OFR2 run on neptunium diboride (NpB2) (space group No. 191), H_i^×, supercell size: 24 atoms finished: electronic density of states near the Fermi level (within about 0.4 eV) = 0.857 states/eV per atom, spin polarization around the Fermi energy = 11.47 %, total magnetic moment per cell = 1.626 μ_B, largest single-site spin moment (m_max) = 2.073 μ_B
BEEF-vdW run on Rh4Sn5 (space group No. 69), V_Rh^× (site 3 of 3), supercell size: 36 atoms finished: electronic density of states near the Fermi level (within about 0.4 eV) = 0.444 states/eV per atom
PBEsol run on Mg2FeO4 (space group No. 141), Co_Mg, site fraction 1/8 finished: electronic density of states near the Fermi level (within about 0.4 eV) = 0.350 states/eV per atom, spin polarization around the Fermi energy = 94.95 %, total magnetic moment per cell = 17 μ_B, largest single-site spin moment (m_max) = 3.255 μ_B
LDA run on titanium(I) fluoride (TiF), isolated sheet finished: electronic density of states near the Fermi level (within about 0.4 eV) = 0.367 states/eV per atom
sX-LDA run on Mg7Au2In (space group No. 139), Mg_Au^×, supercell size: 50 atoms finished: electronic density of states near the Fermi level (within about 0.4 eV) = 0.337 states/eV per atom
PBEsol run on La8GeSe7 (space group I4/mmm), neutral Ge-on-Se antisite (site 1 of 3), 32-atom cell finished: electronic density of states near the Fermi level (within about 0.4 eV) = 0.502 states/eV per atom
r²SCAN run on VF3 (space group Pm-3m), neutral V interstitial, 32-atom cell (remark: doubtful) finished: electronic density of states near the Fermi level (within about 0.4 eV) = 0.659 states/eV per atom, spin polarization around the Fermi energy = 100 %, total magnetic moment per cell = 21 μ_B, largest single-site spin moment (m_max) = 2.835 μ_B
rVV10 run on ZrNi4Ag (space group No. 216), Ag_Ni^×, supercell size: 24 atoms finished: electronic density of states near the Fermi level (within about 0.4 eV) = 0.749 states/eV per atom
LDA run on IrCo2Cu2Al5 (space group C2/m) finished: electronic density of states near the Fermi level (within about 0.4 eV) = 0.468 states/eV per atom
LDA run on SrMgSi4 (space group P6/mmm) finished: electronic density of states near the Fermi level (within about 0.4 eV) = 0.425 states/eV per atom
PBEsol run on MgSc2Au (space group No. 123) finished: electronic density of states near the Fermi level (within about 0.4 eV) = 0.733 states/eV per atom, Voigt–Reuss–Hill shear modulus = 48.41 GPa, Young's modulus E in the Hill approximation = 121.5 GPa, single-crystal elastic constant C11 = 154.4 GPa, single-crystal elastic constant C12 = 20.91 GPa, single-crystal elastic constant C13 = 68.04 GPa
PBEsol run on La2Au2Al (space group No. 127), V_Au^×, supercell size: 30 atoms finished: electronic density of states near the Fermi level (within about 0.4 eV) = 0.766 states/eV per atom
r²SCAN run on MgYScAl (space group No. 216), V_Mg^×, supercell size: 32 atoms finished: electronic density of states near the Fermi level (within about 0.4 eV) = 0.657 states/eV per atom
r²SCAN run on Sc4Rh7Ge6 (space group No. 229), Mg_Sc, site fraction 1/8 finished: electronic density of states near the Fermi level (within about 0.4 eV) = 0.392 states/eV per atom
mBEEF run on V2CS (space group No. 194) finished: electronic density of states near the Fermi level (within about 0.4 eV) = 0.689 states/eV per atom
r2SCAN+SOC run on Mg3Y3Zn2Al (space group No. 157), Al_Mg^×, supercell size: 27 atoms finished: electronic density of states near the Fermi level (within about 0.4 eV) = 0.551 states/eV per atom
HSE06 run on Zr3Nb5C4N4 (space group No. 1), V_N^× (site 1 of 4), supercell size: 32 atoms finished: electronic density of states near the Fermi level (within about 0.4 eV) = 0.251 states/eV per atom
rVV10 run on ZrTaS2Te2 (space group No. 156), Nb_Ta, site fraction 1/4 finished: electronic density of states near the Fermi level (within about 0.4 eV) = 0.518 states/eV per atom
MS-PBEl run on TaWCr2 (space group No. 123), Hf_Ta, with 12.5% hafnium finished: electronic density of states near the Fermi level (within about 0.4 eV) = 0.675 states/eV per atom
PBEsol run on Mg4Pt2GaSi (space group No. 187), Ga_Mg^× (next to 3 Ga, 4 Mg and 4 Pt), supercell size: 32 atoms finished: electronic density of states near the Fermi level (within about 0.4 eV) = 0.209 states/eV per atom
r²SCAN run on Ir3Cu4Al3 (space group No. 2), Ag_Cu (next to 4 Al, 4 Cu and 3 Ir), site fraction 1/12 finished: electronic density of states near the Fermi level (within about 0.4 eV) = 0.412 states/eV per atom
PBEsol run on Si2CGe (space group No. 8), V_Si^× (site 8 of 8), supercell size: 48 atoms finished: electronic density of states near the Fermi level (within about 0.4 eV) = 0.202 states/eV per atom
HSE06 run on HfNb2Se6, Sb_Nb in a sheet, site fraction 1/6 finished: electronic density of states near the Fermi level (within about 0.4 eV) = 0.292 states/eV per atom
r²SCAN run on Hf5Co2Au (space group No. 140) finished: electronic density of states near the Fermi level (within about 0.4 eV) = 0.862 states/eV per atom
r²SCAN run on TaCoSi (space group No. 62) finished: electronic density of states near the Fermi level (within about 0.4 eV) = 0.391 states/eV per atom
TM run on Sc2V3O8 (space group No. 12), Cl_O (next to 1 Sc and 2 V), site fraction 1/16 finished: electronic density of states near the Fermi level (within about 0.4 eV) = 0.308 states/eV per atom, spin polarization around the Fermi energy = 91.03 %, total magnetic moment per cell = 11 μ_B, largest single-site spin moment (m_max) = 1.734 μ_B
PBEsol run on Ag6Sn5 (space group No. 12), V_Ag^× (12-fold site), supercell size: 33 atoms finished: electronic density of states near the Fermi level (within about 0.4 eV) = 0.361 states/eV per atom
PBEsol run on SrPd2GaSi (space group No. 129), Sb_Si, site fraction 1/8 finished: electronic density of states near the Fermi level (within about 0.4 eV) = 0.541 states/eV per atom
r²SCAN run on La3Ni7Cu2 (space group No. 12), Co_Ni (6-fold site), site fraction 1/21 finished: electronic density of states near the Fermi level (within about 0.4 eV) = 0.669 states/eV per atom
r²SCAN run on C15 ZrCr2 (space group Fd-3m), neutral Cr vacancy, 24-atom cell finished: electronic density of states near the Fermi level (within about 0.4 eV) = 1.038 states/eV per atom
BLYP run on AuAg2SiSe4 (space group No. 121), Al_Si, site fraction 1/4 finished: electronic density of states near the Fermi level (within about 0.4 eV) = 0.507 states/eV per atom
r²SCAN run on IrRhNi2 (space group No. 119), Pd_Rh, site fraction 1/9 finished: electronic density of states near the Fermi level (within about 0.4 eV) = 1.311 states/eV per atom